With HSE06 hybrid DFT, we obtain for an O vacancy with added 2 H near the interface of SiO2 on the polar faces of 4H-SiC (model 3) (0.8 Å from interface 1 on the amorphous SiO2 side, Si-face (0001) 4H-SiC/SiO2 interface) (remark: one site in one model; shallow levels aren't counted) a q(EF = E_VBM), 4H-SiC of 2 e and a most stable charge state when EF lies at the CBM of 4H-SiC of 0.00 e.